orthorhombic Ca2Au [Cmce], +1% uniaxial strain along [100] by rev-vdW-DF2 → density of states within about 0.2 eV of the Fermi level 0.804 states/eV per atom
CoPbF6 [R-3] by r2SCAN meta-GGA → density of states within about 0.2 eV of the Fermi level 0.360 states/eV per atom, spin polarisation near the Fermi level -93.96 %, shear modulus (Hill average) 23.54 GPa, Young's modulus (Hill average) 54.28 GPa, elastic constant C11 48.36 GPa, elastic constant C12 -3.33 GPa
orthorhombic NbRh5 [Cmmm], +1.2% biaxial strain in the (001) plane by LDA (VWN) → density of states within about 0.2 eV of the Fermi level 0.867 states/eV per atom
tetragonal Ca2RhLiN [P4/mmm] by r2SCAN meta-GGA → density of states within about 0.2 eV of the Fermi level 0.487 states/eV per atom, Drude plasma energy (mean over directions) 4.057 eV, Drude plasma energy (in the basal plane) 2.519 eV, Drude plasma energy (along c) 6.058 eV, resistivity times mean free path, ρλ (mean over directions) 15.38 10⁻¹⁶ Ω m², resistivity times mean free path, ρλ (in the basal plane) 35.76 10⁻¹⁶ Ω m²
orthorhombic SrCuO2, at 2.5 GPa by optB88-vdW → density of states within about 0.2 eV of the Fermi level 0.176 states/eV per atom
tetragonal Ti4IrAu [P4/mmm] by HSE06 hybrid DFT → density of states within about 0.2 eV of the Fermi level 0.293 states/eV per atom, shear modulus (Hill average) 92.58 GPa, Young's modulus (Hill average) 235.8 GPa, elastic constant C11 318.8 GPa, elastic constant C12 90.68 GPa, elastic constant C13 136.3 GPa
trigonal ZrMoSe3Te [P3m1], at 4 GPa by DFT-LDA → density of states within about 0.2 eV of the Fermi level 0.504 states/eV per atom
trigonal TiMo3C2N2 [P-3m1] by optB88-vdW → density of states within about 0.2 eV of the Fermi level 0.437 states/eV per atom
orthorhombic Co4ZrTaSi4 [Cmmm], +1.6% biaxial strain in the (001) plane, other dimensions held by DFT (PBEsol) → density of states within about 0.2 eV of the Fermi level 0.486 states/eV per atom, energy relative to the unstrained cell 10.36 meV/atom, mean in-plane stress, positive in tension 7.817 GPa
orthorhombic HfVCN [Pmn21] by DFT-LDA → density of states within about 0.2 eV of the Fermi level 0.354 states/eV per atom
Cr2Ta2C3 [C2/m], +1% biaxial strain in the (010) plane by r2SCAN meta-GGA → density of states within about 0.2 eV of the Fermi level 0.459 states/eV per atom, energy relative to the unstrained cell 3.837 meV/atom, mean in-plane stress, positive in tension 5.620 GPa
trigonal WVS3Se [P3m1] by DFT-LDA → density of states within about 0.2 eV of the Fermi level 0.530 states/eV per atom, largest spin moment on one atom 0.000 μB
rhombohedral BaIrGa2 [R-3m] by DFT (PBEsol) → density of states within about 0.2 eV of the Fermi level 0.705 states/eV per atom, mean Fermi velocity 5.191 10⁵ m/s, shear modulus (Hill average) 30.02 GPa, Young's modulus (Hill average) 79.26 GPa, elastic constant C11 156.1 GPa, elastic constant C12 69.82 GPa
trigonal Ge3S4Te2 [P-3m1] by r2SCAN+rVV10 → density of states within about 0.2 eV of the Fermi level 0.502 states/eV per atom
HfTiCN [I41md], on the lattice of HfZrCN by BLYP → density of states within about 0.2 eV of the Fermi level 0.358 states/eV per atom
orthorhombic NbIrRhPt [Pmmm] by r2SCAN meta-GGA → density of states within about 0.2 eV of the Fermi level 0.596 states/eV per atom, mean Fermi velocity 4.216 10⁵ m/s, Drude plasma energy (mean over directions) 4.953 eV, resistivity times mean free path, ρλ (mean over directions) 10.23 10⁻¹⁶ Ω m²
orthorhombic Y2Ir2Ag [Immm] by DFT-LDA → density of states within about 0.2 eV of the Fermi level 0.516 states/eV per atom
trigonal ordered SnS1.5Se0.5 [P3m1] by DFT-LDA → density of states within about 0.2 eV of the Fermi level 0.403 states/eV per atom
WV3C4 [Pmm2] by r2SCAN meta-GGA → density of states within about 0.2 eV of the Fermi level 0.862 states/eV per atom
tetragonal YMn2GeSi [I4mm] by PBEsol+U → density of states within about 0.2 eV of the Fermi level 0.569 states/eV per atom, spin polarisation near the Fermi level -17.36 %, largest spin moment on one atom 1.885 μB
tetragonal Ba2SrInC [P4/mmm], on the lattice of Ba2SrInO by MS2 → density of states within about 0.2 eV of the Fermi level 1.613 states/eV per atom
NaRhF6 [R-3], -2.4% biaxial strain in the (0001) plane by r2SCAN meta-GGA → density of states within about 0.2 eV of the Fermi level 0.676 states/eV per atom, spin polarisation near the Fermi level -100 %, largest spin moment on one atom 1.097 μB
tetragonal ZrNi2Si2 [I4/mmm], +0.75% uniaxial strain along [001] by r2SCAN+rVV10 → density of states within about 0.2 eV of the Fermi level 0.553 states/eV per atom, energy relative to the unstrained cell 0.470 meV/atom, uniaxial stress, positive in tension 1.375 GPa
orthorhombic PdAg [Pmmn] by DFT (PBEsol) → density of states within about 0.2 eV of the Fermi level 0.609 states/eV per atom, shear modulus (Hill average) 50.58 GPa, Young's modulus (Hill average) 137.1 GPa, Poisson's ratio (Hill average) 0.355, longitudinal speed of sound in a polycrystal 4.431 km/s, transverse speed of sound in a polycrystal 2.101 km/s